Calculated properties

Crystal, Symmetry, Theory, Result
SnZr3O8, No. 7, "a calculation of effective masses (r2SCAN on HSE06's structure, without spin-orbit coupling)", abs(Ec↑ − Ec↓) 0.00 eV; splitting between the lowest and next conduction bands at the conduction band minimum 0.26 eV; minimum splitting between the top two valence bands near the VBM 0.11 eV; effective hole mass mh* along the direction of smallest mass 1.56 m_e; abs(Ev↑ − Ev↓) 0.00 eV; energy separation between the highest and second-highest valence bands at the VBM k-point 0.21 eV
Mg2Bi4NaO4F9, No. 15, "a calculation of effective masses (r2SCAN on HSE06's structure, without spin-orbit coupling)", abs(Ec↑ − Ec↓) 0.00 eV; splitting between the lowest and next conduction bands at the conduction band minimum 0.34 eV; minimum splitting between the top two valence bands near the VBM 0.04 eV; effective hole mass mh* along the direction of smallest mass 5.50 m_e; abs(Ev↑ − Ev↓) 0.00 eV; energy separation between the highest and second-highest valence bands at the VBM k-point 0.11 eV
Mg3Se2O8F2, No. 14, "a calculation of effective masses (r2SCAN on HSE06's structure, without spin-orbit coupling)", abs(Ec↑ − Ec↓) 0.00 eV; splitting between the lowest and next conduction bands at the conduction band minimum 1.19 eV; minimum splitting between the top two valence bands near the VBM 0.00 eV; effective hole mass mh* along the direction of smallest mass 7.25 m_e; largest principal effective mass of holes 16.81 m_e; abs(Ev↑ − Ev↓) 0.00 eV
GaTeCl, No. 61, "a calculation of effective masses (r2SCAN on HSE06+D3's structure, without spin-orbit coupling)", abs(Ec↑ − Ec↓) 0.00 eV; splitting between the lowest and next conduction bands at the conduction band minimum 0.20 eV; minimum splitting between the top two valence bands near the VBM 0.00 eV; effective hole mass mh* along the direction of smallest mass 0.70 m_e; largest principal effective mass of holes 3.11 m_e; abs(Ev↑ − Ev↓) 0.00 eV
LiGaO2, Cm, "a calculation of effective masses (r2SCAN on HSE06's structure, without spin-orbit coupling)", abs(Ec↑ − Ec↓) 0.00 eV; splitting between the lowest and next conduction bands at the conduction band minimum 0.79 eV; minimum splitting between the top two valence bands near the VBM 0.66 eV; effective hole mass mh* along the direction of smallest mass 0.94 m_e; abs(Ev↑ − Ev↓) 0.00 eV; energy separation between the highest and second-highest valence bands at the VBM k-point 0.79 eV
magnesium selenate, No. 74, "a calculation of effective masses (r2SCAN on HSE06's structure, without spin-orbit coupling)", abs(Ec↑ − Ec↓) 0.00 eV; splitting between the lowest and next conduction bands at the conduction band minimum 0.92 eV; minimum splitting between the top two valence bands near the VBM 0.02 eV; effective hole mass mh* along the direction of smallest mass 0.98 m_e; abs(Ev↑ − Ev↓) 0.00 eV; energy separation between the highest and second-highest valence bands at the VBM k-point 0.07 eV
tetragonal germanium dioxide, -, "a calculation of effective masses (r2SCAN on HSE06's structure, without spin-orbit coupling)", abs(Ec↑ − Ec↓) 0.00 eV; splitting between the lowest and next conduction bands at the conduction band minimum 4.14 eV; minimum splitting between the top two valence bands near the VBM 0.72 eV; effective hole mass mh* along the direction of smallest mass 1.22 m_e; largest principal effective mass of holes 1.90 m_e; abs(Ev↑ − Ev↓) 0.00 eV